Calculated properties

crystal, space group, method, result
Y-Zr compound Y3Zr4, "P63/m, #176", DFT (r2SCAN), interband part of Im ε(ω) at a photon energy of 0.5 eV 71; interband part of Im ε(ω) at a photon energy of 0.75 eV 51; interband part of Im ε(ω) at a photon energy of 1 eV 39; interband part of Im ε(ω) at a photon energy of 1.25 eV 31; interband part of Im ε(ω) at a photon energy of 1.5 eV 29; interband part of Im ε(ω) at a photon energy of 2 eV 24
Mg-Sn compound MgSn3, "I4/mmm, #139", DFT (r2SCAN), interband part of Im ε(ω) at a photon energy of 0.5 eV 114; interband part of Im ε(ω) at a photon energy of 0.75 eV 76; interband part of Im ε(ω) at a photon energy of 1 eV 58; interband part of Im ε(ω) at a photon energy of 1.25 eV 58; interband part of Im ε(ω) at a photon energy of 1.5 eV 60; interband part of Im ε(ω) at a photon energy of 2 eV 28
Ti8C4N, "R-3m, #166", DFT (r2SCAN), interband part of Im ε(ω) at a photon energy of 0.5 eV 76; interband part of Im ε(ω) at a photon energy of 0.75 eV 43; interband part of Im ε(ω) at a photon energy of 1 eV 25; interband part of Im ε(ω) at a photon energy of 1.25 eV 21; interband part of Im ε(ω) at a photon energy of 1.5 eV 22; interband part of Im ε(ω) at a photon energy of 2 eV 14
Hf8C5 (hafnium carbide), "R-3m, #166", DFT (r2SCAN), interband part of Im ε(ω) at a photon energy of 0.5 eV 59; interband part of Im ε(ω) at a photon energy of 0.75 eV 35; interband part of Im ε(ω) at a photon energy of 1 eV 22; interband part of Im ε(ω) at a photon energy of 1.25 eV 22; interband part of Im ε(ω) at a photon energy of 1.5 eV 17; interband part of Im ε(ω) at a photon energy of 2 eV 14
Mg4Rh2GaSi, P-6m2, DFT (r2SCAN), interband part of Im ε(ω) at a photon energy of 3 eV 9.5; interband part of Im ε(ω) at a photon energy of 5 eV 5.8
Ti-Nb-Mo-Ir compound TiNbMoIr, "F-43m, #216", DFT (r2SCAN), interband part of Im ε(ω) at a photon energy of 0.5 eV 22; interband part of Im ε(ω) at a photon energy of 0.75 eV 46; interband part of Im ε(ω) at a photon energy of 1 eV 39; interband part of Im ε(ω) at a photon energy of 1.25 eV 26; interband part of Im ε(ω) at a photon energy of 1.5 eV 37; interband part of Im ε(ω) at a photon energy of 2 eV 54
Sr2Rh5Ga4, Fmmm, DFT (r2SCAN), interband part of Im ε(ω) at a photon energy of 3 eV 8.6; interband part of Im ε(ω) at a photon energy of 5 eV 4.9
Mg2Rh5Ge (magnesium rhodium germanide), "Pbam, #55", DFT (r2SCAN), interband part of Im ε(ω) at a photon energy of 0.5 eV 152; interband part of Im ε(ω) at a photon energy of 0.75 eV 95; interband part of Im ε(ω) at a photon energy of 1 eV 55; interband part of Im ε(ω) at a photon energy of 1.25 eV 36; interband part of Im ε(ω) at a photon energy of 1.5 eV 30; interband part of Im ε(ω) at a photon energy of 2 eV 21
Mg2Co6C (magnesium cobalt carbide), "Fm-3m, #225", DFT (r2SCAN), interband part of Im ε(ω) at a photon energy of 3 eV 11; interband part of Im ε(ω) at a photon energy of 5 eV 7.3
Er-Pt-Al compound ErPtAl, "Pnma, #62", DFT (r2SCAN), interband part of Im ε(ω) at a photon energy of 3 eV 12; interband part of Im ε(ω) at a photon energy of 5 eV 6.7
TaS2 (tantalum sulfide), "P63/mmc, #194", r²SCAN+rVV10, interband part of Im ε(ω) at a photon energy of 0.5 eV 0.01; interband part of Im ε(ω) at a photon energy of 0.75 eV 0.06; interband part of Im ε(ω) at a photon energy of 1 eV 1.2; interband part of Im ε(ω) at a photon energy of 1.25 eV 2.2; interband part of Im ε(ω) at a photon energy of 1.5 eV 2.1; interband part of Im ε(ω) at a photon energy of 2 eV 2.4
Ti2VCuN (titanium vanadium copper nitride), "P4/mmm, #123", DFT (r2SCAN), interband part of Im ε(ω) at a photon energy of 0.5 eV 18; interband part of Im ε(ω) at a photon energy of 0.75 eV 32; interband part of Im ε(ω) at a photon energy of 1 eV 29; interband part of Im ε(ω) at a photon energy of 1.25 eV 29; interband part of Im ε(ω) at a photon energy of 1.5 eV 27; interband part of Im ε(ω) at a photon energy of 2 eV 25
Ca2Ir5InSi2, P4/mbm, DFT (r2SCAN), interband part of Im ε(ω) at a photon energy of 0.5 eV 58; interband part of Im ε(ω) at a photon energy of 0.75 eV 47; interband part of Im ε(ω) at a photon energy of 1 eV 42; interband part of Im ε(ω) at a photon energy of 1.25 eV 27; interband part of Im ε(ω) at a photon energy of 1.5 eV 21; interband part of Im ε(ω) at a photon energy of 2 eV 18
LaSc2Ag2In2, R-3m, DFT (r2SCAN), interband part of Im ε(ω) at a photon energy of 0.5 eV 41; interband part of Im ε(ω) at a photon energy of 0.75 eV 28; interband part of Im ε(ω) at a photon energy of 1 eV 31; interband part of Im ε(ω) at a photon energy of 1.25 eV 28; interband part of Im ε(ω) at a photon energy of 1.5 eV 22; interband part of Im ε(ω) at a photon energy of 2 eV 18
MgPd6Te (magnesium palladium telluride), "P4/mmm, #123", DFT (r2SCAN), interband part of Im ε(ω) at a photon energy of 3 eV 12; interband part of Im ε(ω) at a photon energy of 5 eV 6.1
La-Ni-Zn compound La3Ni2Zn4, "C2/m, #12", DFT (r2SCAN), interband part of Im ε(ω) at a photon energy of 0.5 eV 94; interband part of Im ε(ω) at a photon energy of 0.75 eV 60; interband part of Im ε(ω) at a photon energy of 1 eV 47; interband part of Im ε(ω) at a photon energy of 1.25 eV 30; interband part of Im ε(ω) at a photon energy of 1.5 eV 20; interband part of Im ε(ω) at a photon energy of 2 eV 15
Ca-Pt-Zn compound CaPtZn2, "Pnma, #62", DFT (r2SCAN), interband part of Im ε(ω) at a photon energy of 3 eV 11; interband part of Im ε(ω) at a photon energy of 5 eV 5.2
La8SiTe4S3, "R-3m, #166", r²SCAN+rVV10, interband part of Im ε(ω) at a photon energy of 0.5 eV 54; interband part of Im ε(ω) at a photon energy of 0.75 eV 18; interband part of Im ε(ω) at a photon energy of 1 eV 20; interband part of Im ε(ω) at a photon energy of 1.25 eV 8.5; interband part of Im ε(ω) at a photon energy of 1.5 eV 5.4; interband part of Im ε(ω) at a photon energy of 2 eV 3.8
Ba-Cu-Ga compound Ba4Cu3Ga, "Pmm2, #25", DFT (r2SCAN), interband part of Im ε(ω) at a photon energy of 3 eV 7.4; interband part of Im ε(ω) at a photon energy of 5 eV 3.2
Ag2BiTe3 (silver bismuth telluride), "Cmcm, #63", r²SCAN+rVV10, interband part of Im ε(ω) at a photon energy of 0.5 eV 67; interband part of Im ε(ω) at a photon energy of 0.75 eV 44; interband part of Im ε(ω) at a photon energy of 1 eV 38; interband part of Im ε(ω) at a photon energy of 1.25 eV 23; interband part of Im ε(ω) at a photon energy of 1.5 eV 18; interband part of Im ε(ω) at a photon energy of 2 eV 17
Au-Ga compound Au2Ga, "P21/m, #11", DFT (r2SCAN), interband part of Im ε(ω) at a photon energy of 3 eV 9.5; interband part of Im ε(ω) at a photon energy of 5 eV 5.1
Fe-Ni-Rh compound Fe5NiRh2, "I4/mmm, #139", DFT (r2SCAN), interband part of Im ε(ω) at a photon energy of 3 eV 20; interband part of Im ε(ω) at a photon energy of 5 eV 6.3
Sc6BiP2Te3, "C2/m, #12", DFT (r2SCAN), interband part of Im ε(ω) at a photon energy of 0.5 eV 16; interband part of Im ε(ω) at a photon energy of 0.75 eV 27; interband part of Im ε(ω) at a photon energy of 1 eV 8.9; interband part of Im ε(ω) at a photon energy of 1.25 eV 8.8; interband part of Im ε(ω) at a photon energy of 1.5 eV 12; interband part of Im ε(ω) at a photon energy of 2 eV 9.1
La-Co-In-Sn compound La2CoInSn, "P4/mmm, #123", DFT (r2SCAN), interband part of Im ε(ω) at a photon energy of 3 eV 15; interband part of Im ε(ω) at a photon energy of 5 eV 7.6
Ti-Pd-Au compound Ti2PdAu, "P4/mmm, #123", DFT (r2SCAN), interband part of Im ε(ω) at a photon energy of 0.5 eV 98; interband part of Im ε(ω) at a photon energy of 0.75 eV 49; interband part of Im ε(ω) at a photon energy of 1 eV 35; interband part of Im ε(ω) at a photon energy of 1.25 eV 25; interband part of Im ε(ω) at a photon energy of 1.5 eV 18; interband part of Im ε(ω) at a photon energy of 2 eV 14
MgIrAs (magnesium iridium arsenide), "P-62m, #189", DFT (r2SCAN), interband part of Im ε(ω) at a photon energy of 0.5 eV 5.7; interband part of Im ε(ω) at a photon energy of 0.75 eV 8.2; interband part of Im ε(ω) at a photon energy of 1 eV 11; interband part of Im ε(ω) at a photon energy of 1.25 eV 13; interband part of Im ε(ω) at a photon energy of 1.5 eV 15; interband part of Im ε(ω) at a photon energy of 2 eV 14
Mg-Pd-Ga compound Mg4Pd2Ga5, "P2/m, #10", DFT (r2SCAN), interband part of Im ε(ω) at a photon energy of 0.5 eV 174; interband part of Im ε(ω) at a photon energy of 0.75 eV 88; interband part of Im ε(ω) at a photon energy of 1 eV 66; interband part of Im ε(ω) at a photon energy of 1.25 eV 45; interband part of Im ε(ω) at a photon energy of 1.5 eV 30; interband part of Im ε(ω) at a photon energy of 2 eV 19
Ir2Al3, P-3m1, DFT (r2SCAN), interband part of Im ε(ω) at a photon energy of 3 eV 8.0; interband part of Im ε(ω) at a photon energy of 5 eV 6.8
Fe-Ir compound FeIr3, "I4/mmm, #139", DFT (r2SCAN), interband part of Im ε(ω) at a photon energy of 0.5 eV 88; interband part of Im ε(ω) at a photon energy of 0.75 eV 76; interband part of Im ε(ω) at a photon energy of 1 eV 68; interband part of Im ε(ω) at a photon energy of 1.25 eV 58; interband part of Im ε(ω) at a photon energy of 1.5 eV 54; interband part of Im ε(ω) at a photon energy of 2 eV 42
Ca2YScSe4 (calcium yttrium scandium selenide), "P2/m, #10", DFT (r2SCAN), interband part of Im ε(ω) at a photon energy of 0.5 eV 1.5; interband part of Im ε(ω) at a photon energy of 0.75 eV 1.0; interband part of Im ε(ω) at a photon energy of 1 eV 2.9; interband part of Im ε(ω) at a photon energy of 1.25 eV 6.0; interband part of Im ε(ω) at a photon energy of 1.5 eV 3.4; interband part of Im ε(ω) at a photon energy of 2 eV 1.7
MnRuIrSi (manganese ruthenium iridium silicide), "F-43m, #216", DFT (r2SCAN), interband part of Im ε(ω) at a photon energy of 0.5 eV 40; interband part of Im ε(ω) at a photon energy of 0.75 eV 20; interband part of Im ε(ω) at a photon energy of 1 eV 16; interband part of Im ε(ω) at a photon energy of 1.25 eV 17; interband part of Im ε(ω) at a photon energy of 1.5 eV 21; interband part of Im ε(ω) at a photon energy of 2 eV 24
Ag5TeO6, "C2/m, #12", DFT (r2SCAN), interband part of Im ε(ω) at a photon energy of 3 eV 2.5; interband part of Im ε(ω) at a photon energy of 5 eV 3.0